formula & space group & functional & remark & energy of mixing ΔE$_{mix}$ (reference states: Mg$_4$AuCu$_2$Ga and Mg$_4$AuCu$_2$Al, both in space group R$\bar{3}$m) [meV atom⁻¹] \\
\hline
Mg$_8$Au$_2$Cu$_4$AlGa & #10 & r2SCAN & doubtful: it includes the strain energy of another functional's geometry & -0.397 \\